First-principles data

amorphous HfO2 with 6.7 OH groups/nm², N atom (in C6H19AlN3; bonded to 2 C and Al) of reacted Al(NMe2)3 (turned into C6H19AlN3 (with H from the slab, on Hf and O)), coverage 0.84 per nm²
functional: HSE06 ΔSCF on r²SCAN+rVV10 geometries
remark: its lab check passed, but had no case like this; one small patch, and a learned potential made the glass; other products may be lower
binding energy Eb of the nitrogen 1s level with respect to the vacuum level of the surface without adsorbates (calibrated to one measured line): 403.28 eV

clean (100) surface of TiN, surface N atom (bonded to 5 Ti, and to In of the adsorbate; 0.1 Å below the adsorbate-free surface's top heavy atom) beside the adsorbed product of the step InMe3 → InMe2* + Me*, coverage 0.86 per nm²
functional: r²SCAN ΔSCF on r²SCAN+rVV10 geometries
remark: its lab check passed, but had no case like this; the product may have lower forms
N 1s core-level binding energy relative to EF (calibrated against one experimental peak): 396.88 eV
EB(N 1s) − EB(substrate N 1s): -0.34 eV
initial-state component of the N 1s binding energy shift with respect to the substrate line: -0.22 eV
final-state term of ΔEB(N 1s) relative to the substrate peak: -0.12 eV

α-cristobalite SiO2(101) surface with 2.4 OSi(CH3)3 and 2.4 OH groups per nm², N atom (in a molecule with no bond to the surface; bonded to 2 C and Hf; one of 4 alike) of intact adsorbed Hf(NEt2)4, coverage 0.61 per nm²
functional: PBEsol ΔSCF on r²SCAN+rVV10 geometries
remark: its lab check passed, but had no case like this; one of several forms of this termination
binding energy Eb of the nitrogen 1s level with respect to the vacuum level of the surface without adsorbates (calibrated to one measured line): 401.95 eV

β-Si3N4 (10-10) surface without adsorbates, surface N atom (bonded to 3 Si, and to Hf of the adsorbate; level with the adsorbate-free surface's top heavy atom; one of 2 alike) beside intact adsorbed HfCl4, coverage 0.76 per nm²
functional: HSE06 ΔSCF on r²SCAN+rVV10 geometries
remark: its lab check passed, but had no case like this; partly dissociated, with a bond stretched by over 18%; at best metastable, as a reacted form is lower
binding energy Eb of the nitrogen 1s level with respect to the vacuum level of the surface without adsorbates (calibrated to one measured line): 404.63 eV
EB(N 1s) − EB(substrate N 1s): 1.04 eV

Si0.5Ge0.5(100), with OH on each dimer's Si and H on its Ge, on alternate sides of the row, N atom (in C11H24N3Zr; bonded to H, 2 C and Zr) of reacted ZrCp(NMe2)3 (turned into C11H24N3Zr (with H from the slab, on O)), coverage 0.82 per nm²
functional: r²SCAN ΔSCF on r²SCAN+rVV10 geometries
remark: its lab check passed, but had no case like this; one random arrangement of the alloy; other products may be lower
binding energy Eb of the nitrogen 1s level with respect to the vacuum level of the surface without adsorbates (calibrated to one measured line): 404.45 eV

clean Ir(111), N atom (in C2H6N; bonded to 2 C, and to Ir of the surface) of the adsorbed product of the step Ti(NMe2)3* → Ti(NMe2)2* + NMe2* (earlier: Ti(NMe2)4 dissociates at its bond to NMe2), coverage 0.98 per nm²
functional: r²SCAN ΔSCF on r²SCAN+rVV10 geometries
remark: its lab check passed, but had no case like this; the product may have lower forms
N 1s core-level binding energy relative to EF (calibrated against one experimental peak): 397.35 eV

OH-terminated anatase TiO2(001) (4.7 terminal OH nm⁻²), N atom (bonded to 2 H and C, and to Ti of the surface) of intact adsorbed aniline, coverage 0.78 per nm²
functional: r²SCAN ΔSCF on r²SCAN+rVV10 geometries
remark: the real surface's full reconstruction is left out
binding energy Eb of the nitrogen 1s level with respect to the vacuum level of the surface without adsorbates (calibrated to one measured line): 405.66 eV

adsorbate-free Ge(100) with buckled Ge-Ge dimers in a p(2×2) arrangement, N atom (in C2H6N; bonded to 2 C, and to Ge of the surface) of the adsorbed product of the step Hf(NMe2)3* → Hf(NMe2)2* + NMe2* (earlier: Hf(NMe2)4 dissociates at its bond to NMe2), coverage 0.78 per nm²
functional: r²SCAN ΔSCF on r²SCAN+rVV10 geometries
remark: its lab check passed, but had no case like this; the product may have lower forms
binding energy Eb of the nitrogen 1s level with respect to the vacuum level of the surface without adsorbates (calibrated to one measured line): 402.73 eV